Task: estimate the DFT-r2SCAN result for the (112̄0) surface of AgSn₂Sb [R3̄m] (4.2 Å film).
Answer: density of states within about 0.2 eV of the Fermi level 0.442 states/eV per atom

Task: estimate the DFT-PBEsol result for Ca₃Mg₄La [P4/mmm].
Answer: elastic constant C33 30.34 GPa, elastic constant C44 25.58 GPa and Poisson's ratio (Hill average) 0.330

Q: What does HISS give for MoCu₄ [I4/mmm]?
A: The calculated band gap is 0.00 eV.

Task: estimate the HSEsol result for a Cᵢ[0] center in Au₁₀Zn₂Bi [P1̄] (26-atom cell).
Answer: density of states within about 0.4 eV of the Fermi level 0.259 states/eV per atom

Q: What does r2SCAN+rVV10 give for the (001) surface of CrRu3 [Pmmn] (9.2 Å film)?
A: The surface energy is 3.12 J/m².

Task: estimate the HISS result for ScBi₂AlO₆ [P2₁/c].
Answer: calculated band gap 4.25 eV

Task: estimate the EAM (force field) result for the (001) surface of TaW3Mo8 [Immm] (14.2 Å film).
Answer: surface energy 2.35 J/m²

Task: estimate the DFT-HSE06 result for InGa5Al2N8 [Cm].
Answer: calculated widest gap near the Fermi level 3.071 eV and calculated gap between filled and empty levels 3.071 eV

Task: estimate the HLE16 result for the (10-10) surface of Cd3S2Se [P63mc] (3.6 Å film).
Answer: ionization energy 7.00 eV

Task: estimate the DFT-r2SCAN result for SrAu₂ZnGa [I4̄m2].
Answer: density of states within about 0.4 eV of the Fermi level 0.437 states/eV per atom

Q: What does DFT (LDA) give for Sc2ZrIn [I-4m2]?
A: The calculated band gap is 0.00 eV.

Task: estimate the DFT-r2SCAN result for Tl₂MnBr₄Cl₂ [I4/mmm].
Answer: magnetic moment 0.33 μB per atom

Task: estimate the rev-vdW-DF2 result for Hf₅N₄ [R3̄m].
Answer: density of states within about 0.2 eV of the Fermi level 0.472 states/eV per atom

Task: estimate the MS-B86bl result for the (0001) surface of Mg₂RuSn [P6₃/mmc] (8.6 Å film) (remark: doubtful: it includes the strain energy of another functional's geometry).
Answer: surface energy 0.91 J/m²

Task: estimate the DFT-r2SCAN result for the (11-20) surface of TiTaC [P3m1] (4.6 Å film).
Answer: work function 3.59 eV

Task: estimate the mBEEF result for a Cd_Ag center in K₂AgSb [Cmcm] (1 in 8) (remark: doubtful: the moment doesn't fit the electron count, so bands are partly filled on this k-mesh).
Answer: net spin moment of the cell 0.751 μB and largest spin moment on one atom 0.056 μB